DFT results

Crystal  System  Theory  Remark  Result
amorphous InGaZnO4 of low density (4.75 g/cm³)  O atom (bonded to 1 In and 2 Ga; 3.49 Å from the defect) at interstitial H (charge +1; as a hydroxyl; nearest metals Ga at 2.6 Å, In at 2.8 Å, Ga at 2.9 Å, Zn at 3.0 Å and Zn at 3.4 Å)  r2SCAN  such values missed their lab check; a learned potential made the glass  nuclear quadrupole coupling constant C_Q of ¹⁷O 4.86 MHz; quadrupolar asymmetry 0.02
a-InGaZnO (In:Ga:Zn = 5:1:3)  O atom (bonded to 1 Ga and 2 Zn; 3.32 Å from the defect) at interstitial H (charge -1; as a hydroxyl; nearest metals Zn at 2.3 Å, Zn at 2.6 Å, Zn at 2.6 Å, In at 2.7 Å and Ga at 3.0 Å)  LAK on r2SCAN geometries  such values missed their lab check; a learned potential made the glass; it may ionize in a larger cell; metals trap two of the electrons, and in HSE06 such forms are almost never as stable as charge +1  nuclear quadrupole coupling constant C_Q of ¹⁷O -4.21 MHz